Crystal; Space group; Functional; Complexity factor N_v*K* for electrons
ferroelectric lithium niobate; -; derived from a calculation of effective masses (r²SCAN on PBE0's structure, without spin-orbit coupling); 12.4
Ba2PtTiO6; Fm-3m, no. 225; derived from a calculation of effective masses (r²SCAN on HSE06's structure, without spin-orbit coupling); 28.2